DFT results

At the r2SCAN meta-GGA level, Y2AgGa(111) surface (space group No. 225) shows a surface energy of 1.18 J/m2.
According to r2SCAN+rVV10, BaBi2O6 (space group P-31m) has a net moment of 0.00 μB/atom.